Calculated properties

Q: What does r2SCAN+rVV10 give for CrCs2As2 (Amm2, no. 38)?
A: The volume is 34.0 Å³ per atom.

Task: estimate the r2SCAN+rVV10 result for tetrafluorosilane (I-43m, no. 217).
Answer: lattice energy 41.6 kJ/mol and lattice energy without the dispersion term 22.0 kJ/mol

Task: estimate the r2SCAN+rVV10 result for cesium tin triiodide (P63/mmc, no. 194).
Answer: net moment 0.00 μB per atom

Q: What does HSE give for PdCs2I2Cl4 (I4/mmm, no. 139)?
A: The energy of formation is -1.21 eV per atom.

Task: estimate the r2SCAN+rVV10 result for Laves phase Bi2K.
Answer: volume 35.2 Å³ per atom

Task: estimate the r²SCAN result for FeLiK2H6 (Fm-3m, no. 225).
Answer: density 2.13 g/cm³, cohesive energy 2.39 eV/atom and states at Fermi level 0.48 per eV per atom

Q: What does r²SCAN give for PbLiBr3 (R3c, no. 161)?
A: The energy of formation is -1.32 eV per atom.

Q: What does r²SCAN give for CrK4S3 (Cc, no. 9)?
A: The energy of formation is -1.12 eV per atom.